DFT results

We ran r2SCAN on the 24 Ga atoms in a-InGaZnO4 obtained at a quenching rate of 270 K ps⁻¹ (melt-quench model no. 7, without defects) (remark: such values missed their lab check; a learned potential made the glass) and found that its all-site mean magnitude of C_Q (eQV_zz/h) for ⁷¹Ga is 17.2 MHz, its mean absolute ⁷¹Ga quadrupolar coupling constant C_Q over the 18 sites coordinated by 4 O atoms is 18.1 MHz and its mean absolute ⁷¹Ga quadrupolar coupling constant C_Q over the 6 sites coordinated by 5 O atoms is 14.3 MHz.

When the 12 Ga atoms in In-Ga-Zn oxide (amorphous, 3:1:2 metal atomic ratio) (melt-quench model no. 2, without defects) is calculated with r2SCAN (remark: such values missed their lab check; a learned potential made the glass), the all-site mean magnitude of C_Q (eQV_zz/h) for ⁷¹Ga is 17.5 MHz, the mean absolute ⁷¹Ga quadrupolar coupling constant C_Q over the 6 sites coordinated by 4 O atoms is 18.6 MHz and the mean absolute ⁷¹Ga quadrupolar coupling constant C_Q over the 5 sites coordinated by 5 O atoms is 15.9 MHz.